Q: What does optB88-vdW//rev-vdW-DF2 give for the H-transfer step from adsorbed CH3C(C)CH3 to the Ru(0001) surface, CH3C(C)CH3* → CH3C(C)CH2* + H* (remark: not checked against measurements)?
A: The ΔEr (each adsorbed species calculated separately) is -0.12 eV.